First-principles data

* CaRuO3 (space group Pnma), (201) surface: r²SCAN surface energy γ 1.38 J m-2
* Cs2Sb3Te6 (space group C2/m), (001) slab: r2SCAN+rVV10 surface energy γ 0.28 J m-2
* Li5Cu2Ni3O10 (space group P-1), (011) slab: r²SCAN surface energy γ 1.33 J m-2
* Cu3GeS4 (space group I-42m), (213) surface: r²SCAN surface energy γ 0.61 J m-2
* Th2Cu2Sn (space group P4/mbm), (301) surface: r²SCAN surface energy γ 1.26 J m-2
* Hf2ZrN4 (space group C2/m), (201) surface: r²SCAN surface energy γ 1.17 J m-2
* BaZnSbF (space group P4/nmm), (102) slab: r2SCAN+rVV10 surface energy γ 0.54 J m-2
* Tl3SiTe3 (space group P-1), (10-1) slab: r2SCAN+rVV10 surface energy γ 0.27 J m-2
* SrMgSi (space group Pnma), (101) slab: r²SCAN surface energy γ 0.72 J m-2
* PmTiSbO6 (space group P312), (10-11) surface: r²SCAN surface energy γ 1.05 J m-2
* Y2Al3Si4 (space group Cmce), (101) slab: r²SCAN surface energy γ 0.87 J m-2
* U2C2Se (space group C2/c), (101) slab: r2SCAN+rVV10 surface energy γ 1.14 J m-2
* AgCdSb (space group F-43m), (210) slab: r²SCAN surface energy γ 0.55 J m-2
* Ba7VW8O32 (space group P1), (10-1) slab: r²SCAN surface energy γ 0.50 J m-2
* VCrSi4 (space group P2), (121) slab: r²SCAN surface energy γ 1.93 J m-2
* Ti4Ta2Nb5 (space group P-1), (03-1) slab: r²SCAN surface energy γ 2.12 J m-2
* BiHg8Cd7O16 (space group C2/m), (120) slab: r²SCAN surface energy γ 0.36 J m-2
* Nd2BC (space group C2/m), (40-1) slab: vdW-DF3-opt2 surface energy γ 1.16 J m-2
* Cd2TeS (space group Pna21), (320) slab: r2SCAN+rVV10 surface energy γ 0.41 J m-2
* Zr3Ru3Ge2B (space group P-62m), (10-11) slab: r²SCAN surface energy γ 2.15 J m-2
* Ca8Ta11NbO38 (space group P2), (001) surface: r²SCAN surface energy γ 1.03 J m-2
* Nb2FeB2 (space group P4/mbm), (110) slab: r²SCAN surface energy γ 3.35 J m-2
* Ni3S8 (space group R-3), (10-10) slab: r2SCAN+rVV10 surface energy γ 0.79 J m-2
* Pb23SnO24 (space group Amm2), (001) surface: r2SCAN+rVV10 surface energy γ 0.20 J m-2